Calculated properties

According to PBEsol at r2SCAN's lattice, the (Hᵢ–Ga_Si) defect complex in silicon (defect charge 0, Cs point symmetry) has a H-Si bond distance at the defect in the 64-site cell with one k-point of 1.550 Å.